Simulation summary

compound, symmetry, system, method, remark, result
TiMn2C, P4/nmm, -, r²SCAN with spin–orbit coupling, -, MAE per unit volume -0.97 MJ/m³; magnetocrystalline anisotropy energy -0.15 meV per magnetic atom
Ti3RhPd2, Pmmm, -, r2SCAN, -, V_zz at the Rh nucleus -4.41 ×10²¹ V/m²; η of the EFG at Rh 0.46; V_zz at the Pd nucleus -2.67 ×10²¹ V/m²; η of the EFG at Pd 0.40; unsigned quadrupole coupling constant (QCC) of Pd 42.7 MHz; highest zero-field quadrupole resonance frequency of the Pd nuclei 12.4 MHz
La3AuC, C2/m, -, r2SCAN, -, convex hull distance ΔE_hull 45 meV/atom; cohesive energy (E_coh) 5.02 eV per atom; N(E_F) 0.70 per eV per atom; γ_band 8.20 mJ/(mol K²); mass density 7.64 g/cm³
NiPdPtCu, P4mm, -, r²SCAN with spin–orbit coupling, -, Pd orbital magnetic moment (spin quantization axis along c) 0.024 Bohr magnetons; Pt orbital magnetic moment (spin quantization axis along c) 0.071 Bohr magnetons; nickel orbital moment m_orb for S ∥ a 0.042 Bohr magnetons; palladium orbital moment m_orb for S ∥ a 0.026 Bohr magnetons
Cm6IrCl11, C2/m, Ir-193 Moessbauer spectrometry, r²SCAN+rVV10, -, quadrupolar splitting for Ir 16.45 mm/s; V_zz at the Ir nucleus 107 ×10²¹ V/m²; η of the EFG at Ir 0.08
LiPuNS, R-3m, -, r2SCAN, -, average Bader volume of Li 3.4 Å³; average Bader volume of Pu 17.6 Å³; average Bader volume of N 13.3 Å³; average Bader volume of S 30.5 Å³
Rb2TcBr6, Fm-3m, -, r²SCAN with spin–orbit coupling, -, MAE per unit volume 0.0014 MJ/m³; magnetocrystalline anisotropy energy 0.0025 meV per magnetic atom
MnPd5, P-62m, -, PBEsol, -, bulk resistivity at room temperature 14 micro-ohm cm
LiAlO2 (100)/Fe (110) interface, -, -, r²SCAN+rVV10, this method failed a lab check: a work of adhesion's change between two substrates, interfacial work of separation 1.21 J m-2; W_adh (upper limit 2 × metal surface energy) 1.21 J m-2
AgCuIn2Te4, I-4, -, GW (G₀W₀@r²SCAN), -, theoretical VBM–CBM gap 1.0 eV
SrCa2Te3, P-3m1, -, HSE06 with spin–orbit coupling, -, "intrinsic a-axis thermopower at 900 K -293 μV/K; c-axis Seebeck coefficient α_c (undoped, T = 900 K) -295 μV/K"
Sr2CaNbO6, C2/m, -, r2SCAN, -, magnon stiffness constant D 662 meV Å²; exchange stiffness constant 1.8 pJ/m
EuNi5, P6/mmm, -, r2SCAN, -, bandwidth of hyperbolic dispersion 0.00 eV
Na2LaHgF8, P-1, -, r²SCAN shifted to the HSE06 gap, -, photon energy hν at the 10 per micron onset of direct absorption 3.18 eV
Mg3Te2Se, Cc, -, r²SCAN+rVV10, -, r.m.s. amplitude of vibration of selenium parallel to the a axis at 298 K 0.120 Å; r.m.s. amplitude of vibration of selenium parallel to the b axis at 298 K 0.119 Å; rms displacement of Se along c at 298 K 0.119 Å
TbTiGe, I4/mmm, -, PBEsol, -, majority-spin plasma energy 2.4 eV; majority-spin density of states at the Fermi level 0.40 per eV per atom; majority-spin electron–phonon coupling constant λ 0.53; majority-spin transport electron-phonon coupling constant 0.54; plasma frequency of the minority-spin carriers 1.8 eV; minority-spin DOS at E_F 0.65 per eV per atom
Ca4Ag, I-42d, -, r2SCAN, -, magnetic moment per atom 0.0 μ_B/atom
PuNF, P4/nmm, -, r2SCAN, -, E_VBM − E_VBM(opposite spin) 1.12 eV; energy of the other spin channel's band edge above the conduction band minimum 1.11 eV
ScRhIrSn, I-4m2, -, r2SCAN, -, V_zz at the Ir nucleus 8.03 ×10²¹ V/m²; η of the EFG at Ir 0.00; unsigned quadrupole coupling constant (QCC) of Ir 158 MHz; highest zero-field quadrupole resonance frequency of the Ir nuclei 79.2 MHz
ZnGa3ON3, P1, "point defect Mn_Zn, 1a site (0.49, 0.5, 0.5), in equilibrium with the host's decomposition products", r²SCAN with HSE06 band edges, -, E_form at the VBM (q = +1) -0.89 eV; E_form at the VBM (q = 0) 0.51 eV
CaIrIn2Ga2, Pmma, -, r2SCAN, -, V_zz at the Ir nucleus 3.08 ×10²¹ V/m²; η of the EFG at Ir 0.17
K2Zn(H2P2O7)2·2H2O, P-1, "point defect V_H, 2i site at (0.45, 0.23, 0.43)", r²SCAN with HSE06 band edges, -, (+/0) CTL above the VBM 1.11 eV; (+/0) CTL below the CBM 6.03 eV; (0/−) CTL above the VBM 1.88 eV; (0/−) CTL below the CBM 5.26 eV
Ca2BiIrO6, R-3, -, r2SCAN, -, V_zz at the Bi nucleus -0.66 ×10²¹ V/m²
Mg4CdS5, P3m1, electron carriers, r²SCAN with spin–orbit coupling, -, thermoelectric power at 600 K and a carrier density of 1e+18 cm⁻³ -417 μV/K; thermoelectric power at 600 K and a carrier density of 1e+19 cm⁻³ -219 μV/K; thermoelectric power at 600 K and a carrier density of 1e+20 cm⁻³ -50 μV/K